Within r2SCAN+rVV10, C10H14O5 (space group P-1) is found to have an elastic constant (C11) of 44.0 GPa, an elastic constant (C12) of 10.4 GPa, an elastic constant (C13) of 10.2 GPa, an elastic constant (C22) of 27.8 GPa, an elastic constant (C23) of 8.9 GPa and an elastic constant (C33) of 14.6 GPa.
CsNbO(SO4)2 (space group No. 62) was studied in r²SCAN, where its hole mass (along c) equals 16 m_e and its hole mass (along b) equals 18 m_e.
Within r2SCAN+rVV10, Na4MnPu3Se8 (space group R-3m) is found to have a nearest neighbours (Mn–Se) of 2.78 Å, a nearest neighbours (Pu–Se) of 2.87 Å and a nearest neighbours (Na–Se) of 2.97 Å.
Within r²SCAN, Zr6NiS2 (space group No. 189) is found to have a formation energy of -0.86 eV/atom.
Y12Rh6Bi (space group No. 204) was studied in r²SCAN, where its nearest neighbours (Rh–Rh) equals 2.53 Å, its nearest neighbours (Y–Rh) equals 2.63 Å and its nearest neighbours (Y–Bi) equals 3.59 Å.
Cu4AgAl3 (space group No. 51) was studied in r²SCAN, where its shear modulus equals 56.8 GPa, its Young's modulus equals 149 GPa, its Poisson ratio equals 0.32, its density equals 6.92 g/cm³, its hydrostatic bulk modulus equals 135 GPa and its universal anisotropy index equals 0.74.
Within r²SCAN, Cu2InGaSe4 (space group No. 82) is found to have a field gradient Vzz (In) of -1.02 ×10²¹ V/m², a field gradient's asymmetry (In) of 0.00, a quadrupole coupling size (In) of 19.0 MHz, a highest NQR line (In) of 3.17 MHz, a field gradient Vzz (Ga) of 0.37 ×10²¹ V/m² and a field gradient's asymmetry (Ga) of 0.00.
Pt3TeO8 (space group No. 186) was studied in r²SCAN, where its electrons per atom (filled shells, Pt 5d) equals 7.6, its band centre from the valence band top (filled shells, Pt 5d) equals -4.84 eV, its electrons per atom (filled shells, Te 5s) equals 1.6, its band centre from the valence band top (filled shells, Te 5s) equals -10.08 eV, its electrons per atom (filled shells, Te 5p) equals 1.8 and its band centre from the valence band top (filled shells, Te 5p) equals -6.45 eV.
Within r²SCAN, Ni2Cu3 (space group R-3m) is found to have a mean spins with what they induce (Ni) of 0.34 μB.
Cu2NiIrO6 (space group No. 1) was studied in r2SCAN+U, where its nearest neighbours (Cu–O) equals 1.88 Å, its nearest neighbours (Ir–O) equals 1.91 Å and its nearest neighbours (Ni–O) equals 1.98 Å.
ZrNbMoIr (space group F-43m) was studied in r²SCAN, where its theoretical band gap with spin-orbit coupling equals 0.00 eV.
BaSrCo2O6 (space group No. 187) was studied in r2SCAN+U, where its mean field temperature equals 161 K, its Curie Weiss temperature equals 161 K and its magnon bandwidth equals 151 meV.